DFT results

Q: What does DFT-r2SCAN give for orthorhombic NbRuB (space group Pmma)?
A: The Drude plasma frequency is 3.24 eV, the rms Fermi velocity ⟨v_F²⟩^(1/2) is 3.04 ×10⁵ m/s, the ρλ is 15.5 ×10⁻¹⁶ Ω m², the minimum plasma energy ħω_p is 1.91 eV, the ωp,max is 4.67 eV and the best-axis ρλ is 7.96 ×10⁻¹⁶ Ω m².

Task: estimate the DFT-r2SCAN result for monoclinic Fe2AsS3 (space group Pm).
Answer: n(Fe 3d) per atom summed over filled states 6.9, Fe 3d-band center vs. EF (occupied states) -1.92 eV, n(As 4s) per atom summed over filled states 1.7, As 4s-band center vs. EF (occupied states) -11.26 eV, n(As 4p) per atom summed over filled states 3.3 and As 4p-band center vs. EF (occupied states) -3.99 eV